With PBEsol, we obtain for BaNa4Y4 (#139) a density of 3.177 g/cm³, a mean distance to the nearest neighbour of 3.442 Å, a lattice constant a of 12.68 Å, a lattice constant c of 3.801 Å and a mean distance from the Na site to its 12 nearest neighbours of 3.677 Å. Calculations on Au4FeMnPd3 (#2) (P-1 order with 100% unlike pairs) with r2SCAN yield a density of 14.21 g/cm³, a mean distance to the nearest neighbour of 2.756 Å, a lattice constant a of 4.906 Å, a lattice constant b of 7.457 Å and a lattice constant c of 8.422 Å. With r2SCAN, we obtain for TiZrCr (Imma) a density of 6.274 g/cm³, a mean distance to the nearest neighbour of 2.667 Å, a lattice constant a of 4.908 Å, a lattice constant b of 5.696 Å, a lattice constant c of 7.236 Å and a mean distance from the Zr site to its 16 nearest neighbours of 3.111 Å. Calculations on Cd2S3Se3Zn4 (#1) with r2SCAN yield a density of 4.957 g/cm³, a mean distance to the nearest neighbour of 2.405 Å, a lattice constant a of 6.898 Å, a lattice constant b of 6.962 Å, a lattice constant c of 6.967 Å and a mean distance from the Zn site to its 4 nearest neighbours of 2.397 Å. Calculations on MnCdGe2As4 (I-4) with r2SCAN yield a density of 5.189 g/cm³, a mean distance to the nearest neighbour of 2.481 Å, a lattice constant a of 5.912 Å, a lattice constant c of 11.21 Å and a mean distance from the Mn site to its 4 nearest neighbours of 2.542 Å. With HSE06, we obtain for CaHfN2 (#129) a density of 6.557 g/cm³, a mean distance to the nearest neighbour of 2.109 Å, a lattice constant a of 3.916 Å, a lattice constant c of 8.143 Å and a mean distance from the Hf site to its 5 nearest neighbours of 2.094 Å. Calculations on IrSi2 (#12) with r2SCAN yield a density of 9.273 g/cm³, a mean distance to the nearest neighbour of 2.393 Å, a lattice constant a of 8.208 Å, a lattice constant b of 3.498 Å, a lattice constant c of 7.164 Å and a β of the conventional cell of 120.1 °. Calculations on C4MoSi2Zr (#156) (P3m1 order with 10% unlike pairs) with r2SCAN yield a density of 4.878 g/cm³, a mean distance to the nearest neighbour of 1.944 Å, a lattice constant a of 3.232 Å and a lattice constant c of 21.93 Å. Calculations on ordered Hf0.5Zr0.5Ta0.5Nb0.5Sn (#40) with r2SCAN yield a density of 10.28 g/cm³, a mean distance to the nearest neighbour of 2.893 Å, a lattice constant a of 5.737 Å, a lattice constant b of 5.733 Å and a lattice constant c of 15.34 Å. Calculations on Co2Ge3Pd5Si (#156) with PBEsol yield a density of 9.439 g/cm³, a mean distance to the nearest neighbour of 2.457 Å, a lattice constant a of 4.047 Å, a lattice constant c of 11.11 Å and a mean distance from the Pd site to its first shell of neighbours of 2.729 Å. With PBEsol, we obtain for UAl3 (Pm-3m) (+0.75% uniaxial strain along [001]) (remark: not the ground state) a density of 7.030 g/cm³, a mean distance to the nearest neighbour of 2.977 Å, a shortest distance from U to its first shell of neighbours of 2.977 Å, a longest distance from U to its first shell of neighbours of 2.991 Å and a mean transverse strain of -0.184 %. Experimentally, unstrained UAl3 (Pm-3m) has a density of 6.72 g/cm³ (X-ray density). Calculations on CoSi2TiZr (#119) with r2SCAN yield a density of 5.493 g/cm³, a mean distance to the nearest neighbour of 2.479 Å, a lattice constant a of 3.797 Å, a lattice constant c of 10.66 Å and a mean distance from the Ti site to its 8 nearest neighbours of 2.555 Å.